DFT results

r2SCAN meta-GGA run on aluminum nitride, Hg_{Al} center, in its lowest form at each charge (remark: not checked against measurements) finished: acceptor ionization energy (-/0) = 0.86 eV, dε(0/-1)/dP, referenced to the VBM = 4 meV/GPa, linear pressure coefficient of E_CBM − ε(0/-1) = 38 meV/GPa